[r2SCAN with semicore states] amorphous oxide with a metal composition of In:Ga:Zn = 5:1:3, O atom (bonded to 2 In and 1 Zn at 2.05 to 2.16 Å), quenched structure 1, no defects (remark: such values missed their lab check; a learned potential made the glass; the sign means little, as η is near 1): quadrupole coupling C_Q of ¹⁷O = 3.95 MHz
[CCSD(T)//ωB97X-D3(BJ)] gas-phase ion-pair formation e⁻ + nOctSH → CH3CH2CH2CH2CH2CH2CH2CH2⁺ (rearranged) + SH⁻ + e⁻, parent molecule: 1-octanethiol (remark: not checked against measurements): thermochemical threshold energy at 0 K = 7.75 eV
[r2SCAN+rVV10] 8-formula-unit SrTiO₃ perovskite supercell with 6 Ca substituted for Sr, one special quasirandom structure, stress-free (remark: not checked against measurements; the perovskite cell's tilts and polarity may come from its cation order): energy relative to 0.25 perovskite SrTiO3 + 0.75 perovskite CaTiO3 = 48.0 meV per formula unit
[r2SCAN ΔSCF] amorphous oxide with a metal composition of In:Ga:Zn = 4:2:3, Zn atom (neighbours O at 1.93, 2.00, 2.02, 2.07 and 2.48 Å; nearest metal Zn at 2.98 Å), quenched structure 5, no defects (remark: not checked against measurements; a learned potential made the glass): core-level Zn 2p binding-energy shift (relative to its element's mean in the defect-free film) = -0.07 eV
[PBEsol + dilute-defect thermodynamics] cubic Al₂La (Fd-3m, #227), 0.2 atomic percent excess lanthanum (remark: the same calculation in r2SCAN missed its lab check on diffusion in compounds): effective activation energy at 300 °C of diffusion by the Al vacancy, formation plus migration = 1.69 eV, effective activation energy at 300 °C of diffusion by the La vacancy, formation plus migration = 3.48 eV, effective activation energy at 300 °C of diffusion by the Al antisite-vacancy pair, formation plus migration = 7.50 eV, effective activation energy at 300 °C of diffusion by the La antisite-vacancy pair, formation plus migration = 1.68 eV, effective activation energy at 300 °C of diffusion by the divacancy, formation plus migration = 4.23 eV, effective activation energy at 300 °C of diffusion by the Al interstitial, formation plus migration = 4.07 eV
[r2SCAN+rVV10//rev-vdW-DF2] reaction of AlI* with H* forming Al* and HI* on Al/Co-terminated CoAl(110) (remark: this method puts whole depositions too far uphill; the slab's lower magnetic state isn't used): reaction energy (each species adsorbed separately) = 2.30 eV
[r2SCAN] Si substituting for Ni at the coincidence interface of Si-terminated NiSi2(111) with Si-terminated 3C-SiC(111), one antisite atom per 1.13 nm², matched at 9:13 surface cells, rotated by 13.9°, SiC strained by 2.9% and 2.9% (remark: not checked against measurements; an idealized interface, with no sites tried inside the SiC): segregation energy from a substitutional site in bulk NiSi2 (negative if bound) (most stable site) = -0.27 eV
[transition-state theory on rev-vdW-DF2//r2SCAN+rVV10] non-crystalline Al₂O₃ with 7.2 surface OH groups per square nanometer, reaction C4H10O3P* + H* → C4H10 + HO3P* at a full inhibitor layer of butylphosphonic acid (bound by BuPO3H2 + OH* → PC4H10O3* + H2O; 5.4 per nm²), 1.11 nm² supercell (remark: r2SCAN+rVV10 missed its lab check on layers' densities and losses; a higher saddle may lie on the way; one patch of a glass that a learned potential made; other bonds change too; the loss may only thin the layer; the slab has a lower form; with estimated vibrations): log10 of the net rate per site in s⁻¹, ignoring competing reactions (150 °C) = -26.0, log10 of the net rate per site in s⁻¹, ignoring competing reactions (250 °C) = -18.6, log10 of the net rate per site in s⁻¹, ignoring competing reactions (350 °C) = -13.5, log10 of the net rate per site in s⁻¹, ignoring competing reactions (450 °C) = -9.8
[r2SCAN+rVV10 with HSE06 band edges] trigonal Te, Pᵢ (remark: a lower state may be missing; a charge may not be stable; a further charge may be stable; this method missed its lab check): highest stable charge = 3 e
[LAK] orthorhombic NaIrO₃ (Cmcm, #63), r2SCAN-relaxed structure, a < c < b: ballistic conductance per area (across the (111) plane) = 0.653 ×10¹⁵ S/m²
[HSE06+rVV10 on r2SCAN+rVV10 geometries] single Zn atom on free-standing graphene with a six-atom vacancy (one ring removed) whose 6 edge atoms are each terminated by one H (remark: the same calculation in r2SCAN+rVV10 missed its lab check): binding energy (at its deepest site, against the free atom, positive if bound) = 0.19 eV, energy relative to the free atom (at the transition state for passing through) = 1.99 eV, energy relative to an adatom on the pristine sheet (at its deepest site) = -0.04 eV, energy relative to an adatom on the pristine sheet (at the transition state for passing through) = 2.14 eV
[HSE06] cubic BAs (F-43m), vacancy of B next to interstitial H, in its lowest form at each charge (remark: not checked against measurements): change in formation energy at a hydrostatic volume change of -1.5% (charge 0) = 43 meV, change in formation energy at a hydrostatic volume change of +1.5% (charge 0) = -50 meV, change in formation energy at -2% biaxial strain in the (001) plane in the most favourable orientation (charge 0) = 24 meV, change in formation energy at +2% biaxial strain in the (001) plane in the most favourable orientation (charge 0) = -148 meV, change in formation energy at -1% strain under uniaxial stress along [110] in the most favourable orientation (charge 0) = -12 meV, change in formation energy at +1% strain under uniaxial stress along [110] in the most favourable orientation (charge 0) = -56 meV
[r2SCAN+rVV10] clean amorphous InGaZnO₄ surface, etch step COF2(g) → COF (on 1 Ga and 1 O) + F (on 2 Zn) (COF2 breaking its C-F bond), 1.16 nm² surface cell (remark: not checked against measurements; a higher saddle may lie on the way; one patch of a glass that a learned potential made; the path starts from an adduct; the saddle covers only a later part of the step): activation barrier (from the adsorbed state) = 0.28 eV, transition-state energy (relative to the separated reactants) = -1.20 eV, overall barrier (largest rise from any state to a later one) = 0.28 eV
[HSE06-D3(BJ)//r2SCAN+rVV10] 4H-SiC (000-1) surface with the remaining sites H-covered, reaction NH2* → NH* + H* (decomposition of an adsorbed fragment; the group's H moves to a surface C atom that is two bonds from its site) at two neighbouring top atoms (C-NH2 and bare C), 0.98 nm² surface cell (remark: r2SCAN+rVV10 missed its lab check on barriers): activation barrier = 1.28 eV, reverse barrier = 1.63 eV
[B3LYP-D4/C-PCM with 12 explicit outer waters] aqueous [WOF5(OH)]²⁻, pentagonal bipyramidal, singlet: mean bond length from W to F = 1.986 Å, mean bond length from W to oxo = 1.742 Å, mean bond length from W to hydroxide = 1.998 Å, number of hydrogen bonds donated to the outer waters = 1, number of hydrogen bonds accepted from the outer waters = 8
[HSE06 on r2SCAN geometries] In-Zn-O in the amorphous phase (In:Zn at. ratio 1:1), Zn atom (bonded to 4 O; 3.75 Å from the defect) at an O vacancy (charge 0; the missing O was bonded to 1 In and 3 Zn; nearest metals In at 1.7 Å, Zn at 1.7 Å, Zn at 1.7 Å, Zn at 2.6 Å and Zn at 3.3 Å) (remark: such values missed their lab check; a learned potential made the glass): quadrupole coupling C_Q of ⁶⁷Zn = -19.7 MHz